DFT results

Compound; Symmetry; System; Functional; Remark; Result
CoBaF₆; R3̄m, rhombohedral; (112̄0) slab, slab thickness = 7.3 Å; DFT (PBEsol); doubtful; electron work function 7.5 eV
TlAuS₂; P4/mbm, tetragonal; -; DFT (PBEsol); without LO-TO splitting; highest-frequency Γ mode without LO–TO splitting 324 cm^-1
PdIrSi₂; P2₁/m, monoclinic; (010) slab, slab thickness = 7.0 Å; HSE06 hybrid DFT; -; calculated band gap Eg 0.0 eV
Cd₄TeS₂Se; Cm, monoclinic; -; OFR2; -; "hole effective mass (harmonic mean over directions) 0.275 m0; energy of mixing ΔE_mix (reference states: Cd₄S₃Se and Cd₄Te₃Se, both in space group Cm) 19.07 meV/atom"
cubic perovskite NbBaO₃; -; Cs_Ba center, 1-in-8 replacement; optB86b-vdW; doubtful: it includes the strain energy of another functional's geometry; energy of substitution 1.9 eV
MgB₇; Imma, orthorhombic; Ba_Mg center (12-fold site), 1-in-4 replacement; r2SCAN meta-GGA; -; "a 6.119 angstrom; unit-cell parameter b 11.26 angstrom; c 8.189 angstrom; mean dopant-site bond length (CN = 12) 2.589 angstrom; volumetric strain based on volume per atom 12.04 %"
InIr₂Hf; I4/mmm, tetragonal; -; PET-MAD-S 1.6 (machine-learned potential); -; bulk modulus B0 206 GPa
In₂CuAgNi₂; P3m1, trigonal; -; TM; -; calculated band gap Eg 0.0 eV